First-principles data

Compound  Space group  Case  Functional  Surface energy [J/m2]
orthorhombic RbBePO₄ (110) surface  Pna2₁, orthorhombic  -  r2SCAN meta-GGA  0.55
tetragonal Zn₂GeSe₄ (110) surface  I4̄, tetragonal  -  r2SCAN meta-GGA  0.65
hexagonal Y₂InN (202̄1) surface  P6₃/mmc, hexagonal  -  r2SCAN meta-GGA  1.07
Ni3B  Pnma  (001) surface, no spin  r2SCAN meta-GGA  2.54
trigonal Cd₅ZnO₆ (213̄0) surface  P31m, trigonal  -  r2SCAN meta-GGA  0.96
Ba3Bi2Te2S4  R-3m  (0001) surface  r²SCAN+rVV10  0.14
tetragonal Cu₂PtGa (212) surface  P4/mmm, tetragonal  -  r2SCAN meta-GGA  1.41
rhombohedral Lu₂FeAl₃ (202̄5) surface  R3̄m, rhombohedral  -  r2SCAN meta-GGA  1.63
tetragonal Nb₃Ru₄Zn (112) surface  P4/mmm, tetragonal  -  r2SCAN meta-GGA  2.33
tetragonal MgZnSi₂As₄ (101) surface  I4̄, tetragonal  -  r²SCAN+rVV10  0.91
orthorhombic Sc₂ZrO (100) surface  Cmmm, orthorhombic  -  r2SCAN meta-GGA  1.30
HfTaAl6  P4/mmm  (101) surface  r2SCAN meta-GGA  1.85
orthorhombic IrGe (011) surface  Pnma, orthorhombic  -  DFT (PBEsol)  1.52
tetragonal Ta₄CoBe (321) surface  I422, tetragonal  without spin polarization  r2SCAN meta-GGA  2.89
hexagonal Er₃CuAl₃Sn₂ (112̄0) surface  P6̄2m, hexagonal  -  r2SCAN meta-GGA  1.10
Ac2TeSe  R-3m  (10-17) surface  r²SCAN+rVV10  0.81